Computed values

a-InGaZnO4 with interstitial O, at a site where it rests at charge 0 as a peroxide ion, with O bonded to In at 2.24 Å, In at 2.25 Å, In at 2.30 Å, and O bonded to Ga at 2.09 Å, Ga at 2.32 Å by HSE06 (remark: a learned potential made the glass; not checked against measurements, and a related check on crystals missed; a single hole may be bound too weakly; one site in one model) → (0/-) thermodynamic transition level below the conduction band edge 0.94 eV, (-/2-) thermodynamic transition level below the conduction band edge 1.17 eV, (0/-) thermodynamic transition level above the valence band edge 1.41 eV, (-/2-) thermodynamic transition level above the valence band edge 1.18 eV